First-principles data

Ca₂HgF₆ (space group Immm) | DFT (PBEsol) | static εr: 9.2
Ir₂CdAl (space group P4/mmm) | BLYP (remark: without LO-TO splitting) | top zone-centre optical mode: 300 1/cm